Simulation summary

| Crystal | Space group | System | Functional | Remark | Result |
|---|---|---|---|---|---|
| cassiterite (SnO2) | - | Fe_{Sn}, charge state +1, 3 unpaired electrons, free-carrier scattering neglected, defect concentration 1 × 10²⁰ cm⁻³, directionally averaged | HSE06 (partly with r2SCAN force constants) + T-matrix and Boltzmann transport | the same calculation in r2SCAN missed its lab check on dopants that give free carriers; the defect's scattering is probably a little low; leaves out scattering by the defect's spin or reorientation; the change in the bonds probably reaches beyond the atoms calculated | κ_lat at 300 K with the defect modeled as a pure force-constant perturbation 39.5 W m-1 K-1 |
| zinc-blende GeSi | - | Bi_{Si}, ordered host, defect in charge state +1, excluding free-carrier scattering | PBEsol (partly with r2SCAN force constants) + T-matrix and Boltzmann transport | the same calculation in r2SCAN missed its lab check on dopants that give free carriers; from a small supercell, whose images affect the defect strongly; the real, disordered material conducts heat much less well | lattice thermal conductivity at 300 K for a defect concentration of 1 × 10¹⁷ cm⁻³ 106 W m-1 K-1; lattice component of the thermal conductivity at 300 K with 1 × 10¹⁸ defects per cm³ 95.2 W m-1 K-1; lattice heat conductivity for 1 × 10¹⁹ defects per cubic centimeter at 300 K 72.4 W m-1 K-1; κ_latt(300 K) at a defect concentration of 1×10²⁰ cm⁻³ 37.1 W m-1 K-1; lattice thermal conductivity at 300 K for a defect concentration of 1 × 10²¹ cm⁻³ 12.2 W m-1 K-1 |
| gallium nitride (GaN) | - | O_{N}, direction-averaged, q = +1, n_def = 1e20 cm⁻³, carrier-phonon scattering not included | HSE06 (partly with r2SCAN force constants) + T-matrix and Boltzmann transport | the same calculation in r2SCAN missed its lab check on dopants that give free carriers | κL (300 K, defect mass perturbation only) 238 W m-1 K-1 |
| 4H-SiC | - | B_{Si}, 4H, hex. Si site, net charge -1, 1E+20 defects/cc, excl. free-carrier scattering, orientation avg. | PBEsol (partly with r2SCAN force constants) + T-matrix and Boltzmann transport | the same calculation in r2SCAN missed its lab check on dopants that give free carriers; the defect's scattering is probably a little low | κ_lat at 300 K with the defect modeled as a pure force-constant perturbation 385 W m-1 K-1 |
| zinc-blende GaAs | F-43m | interstitial P, charge +1, no free-carrier scattering, 1e20 defects/cm³ | PBEsol (partly with r2SCAN force constants) + T-matrix and Boltzmann transport | the same calculation in r2SCAN missed its lab check on dopants that give free carriers; the defect's scattering is probably a little low; from a small supercell, whose images affect the defect strongly | phonon thermal conductivity kph at 300 K for a Casimir length of 20 nm 4.35 W m-1 K-1; phonon thermal conductivity kph at 300 K for a Casimir length of 100 nm 7.18 W m-1 K-1; phonon thermal conductivity kph at 300 K for a Casimir length of 1000 nm 9.96 W m-1 K-1 |
| monoclinic HfO2 | P21/c | Sn_{Hf}, neutral defect, directionally averaged | r2SCAN + T-matrix and Boltzmann transport | this method missed its lab check; the host's anharmonic force constants fit less well than usual | lattice thermal conductivity at 300 K for a defect concentration of 1 × 10¹⁷ cm⁻³ 13.0 W m-1 K-1; lattice component of the thermal conductivity at 300 K with 1 × 10¹⁸ defects per cm³ 13.0 W m-1 K-1; lattice heat conductivity for 1 × 10¹⁹ defects per cubic centimeter at 300 K 13.0 W m-1 K-1; κ_latt(300 K) at a defect concentration of 1×10²⁰ cm⁻³ 12.3 W m-1 K-1; lattice thermal conductivity at 300 K for a defect concentration of 1 × 10²¹ cm⁻³ 9.07 W m-1 K-1 |
| gallium phosphide (GaP) | - | Zn_{Ga}, N_defect = 1e20 cm^-3, charge state -1, free-carrier scattering omitted | HSE06 (partly with r2SCAN force constants) + T-matrix and Boltzmann transport | the same calculation in r2SCAN missed its lab check on dopants that give free carriers; the defect's scattering is probably a little low | κ_lat at 300 K with the defect modeled as a pure force-constant perturbation 91.6 W m-1 K-1 |
| zinc indium gallium oxide (ZnInGaO4) | R3m | Co_{In}, ordered supercell, charge state 0, 1E+20 defects/cc, isotropic average | r2SCAN + T-matrix and Boltzmann transport | this method missed its lab check; the real, disordered material conducts heat much less well | phonon thermal conductivity kph at 300 K for a Casimir length of 20 nm 5.37 W m-1 K-1; phonon thermal conductivity kph at 300 K for a Casimir length of 100 nm 9.52 W m-1 K-1; phonon thermal conductivity kph at 300 K for a Casimir length of 1000 nm 16.2 W m-1 K-1 |
| beta-Si3N4 | P63/m | Mn_{Si}, charge state -2, 5 unpaired electrons, free-carrier scattering neglected, defect concentration 1 × 10²⁰ cm⁻³ | r2SCAN + T-matrix and Boltzmann transport | this method missed its lab check on dopants that give free carriers; the defect's scattering is probably a little low; leaves out scattering by the defect's spin or reorientation; may not be converged in the phonon mesh; this method makes the pure crystal's conductivity far too high | lattice thermal conductivity perpendicular to the c axis at 300 K 58.8 W m-1 K-1; lattice contribution to the thermal conductivity in the c direction at 300 K 103 W m-1 K-1 |
| Ge | - | Hf_{Ge}, uncharged defect, hafnium relaxed away from the ideal site, effectively an interstitial with an adjacent vacancy | HSE06 (partly with r2SCAN force constants) + T-matrix and Boltzmann transport | the same calculation in r2SCAN missed its lab check; rough, as it's largely extrapolated to long waves; rough, as its electronic state depends on the k-points | lattice thermal conductivity at 300 K for a defect concentration of 1 × 10²¹ cm⁻³ 5.14 W m-1 K-1 |
| bixbyite In2O3 | - | vanadium substituting for In, In(C2) site, q = +2, without phonon-carrier scattering, n_def = 1e20 cm⁻³ | PBEsol (partly with r2SCAN force constants) + T-matrix and Boltzmann transport | the same calculation in r2SCAN missed its lab check on dopants that give free carriers | κL (300 K, defect mass perturbation only) 12.4 W m-1 K-1 |
| alpha-Ga2O3 | R-3c | H on O's site, charge +1, no free-carrier scattering, 1e20 defects/cm³, averaged over directions | PBEsol (partly with r2SCAN force constants) + T-matrix and Boltzmann transport | the same calculation in r2SCAN missed its lab check on dopants that give free carriers; the defect's scattering is probably a little low | phonon thermal conductivity kph at 300 K for a Casimir length of 20 nm 5.44 W m-1 K-1; phonon thermal conductivity kph at 300 K for a Casimir length of 100 nm 8.25 W m-1 K-1; phonon thermal conductivity kph at 300 K for a Casimir length of 1000 nm 12.0 W m-1 K-1 |
| sapphire (Al2O3) | - | Sr_{Al}, defect charge -1, with off-site relaxation of Sr, no phonon scattering by electrons or holes, mean over crystal directions | r2SCAN + T-matrix and Boltzmann transport | this method missed its lab check on dopants that give free carriers; the defect's scattering is probably a little low | lattice thermal conductivity at 300 K for a defect concentration of 1 × 10¹⁷ cm⁻³ 39.5 W m-1 K-1; lattice component of the thermal conductivity at 300 K with 1 × 10¹⁸ defects per cm³ 39.2 W m-1 K-1; lattice heat conductivity for 1 × 10¹⁹ defects per cubic centimeter at 300 K 37.2 W m-1 K-1; κ_latt(300 K) at a defect concentration of 1×10²⁰ cm⁻³ 27.8 W m-1 K-1; lattice thermal conductivity at 300 K for a defect concentration of 1 × 10²¹ cm⁻³ 13.5 W m-1 K-1 |
| aluminum nitride (AlN) | - | Pt_{Al}, defect charge -3, with off-site relaxation of Pt, no phonon scattering by electrons or holes, mean over crystal directions | PBEsol (partly with r2SCAN force constants) + T-matrix and Boltzmann transport | the same calculation in r2SCAN missed its lab check on dopants that give free carriers; the defect's scattering is probably a little low; rough, as it's largely extrapolated to long waves | lattice thermal conductivity at 300 K for a defect concentration of 1 × 10²¹ cm⁻³ 15.8 W m-1 K-1 |
| Si | - | O_{Si}, spin-1/2 defects of charge -1 at 1×10²⁰ cm⁻³, off-site O in a vacancy-interstitial-type geometry, free-carrier scattering omitted | r2SCAN + T-matrix and Boltzmann transport | this method missed its lab check on dopants that give free carriers; leaves out scattering by the defect's spin or reorientation | κL (300 K, defect mass perturbation only) 153 W m-1 K-1; κ_lat at 300 K with the defect modeled as a pure force-constant perturbation 62.9 W m-1 K-1 |
| BN | F-43m | interstitial Mg, charge +2, no free-carrier scattering | PBEsol (partly with r2SCAN force constants) + T-matrix and Boltzmann transport | the same calculation in r2SCAN missed its lab check on dopants that give free carriers; the defect's scattering is probably a little low; from a small supercell, whose images affect the defect strongly | lattice thermal conductivity at 300 K for a defect concentration of 1 × 10¹⁷ cm⁻³ 865 W m-1 K-1; lattice component of the thermal conductivity at 300 K with 1 × 10¹⁸ defects per cm³ 830 W m-1 K-1; lattice heat conductivity for 1 × 10¹⁹ defects per cubic centimeter at 300 K 642 W m-1 K-1; κ_latt(300 K) at a defect concentration of 1×10²⁰ cm⁻³ 304 W m-1 K-1; lattice thermal conductivity at 300 K for a defect concentration of 1 × 10²¹ cm⁻³ 111 W m-1 K-1 |